Calculated properties

When a (100)-oriented InTi<sub>3</sub> surface (I4/mmm, no. 139) (thickness t = 6.0 Å) is calculated with r2SCAN meta-GGA, the electronic density of states near the Fermi level (within about 0.2 eV) is 1.376 states/eV per atom. When Sc<sub>2</sub>C (P-3m1, no. 164) is calculated with r2SCAN meta-GGA, the formation energy is -0.60 eV per atom.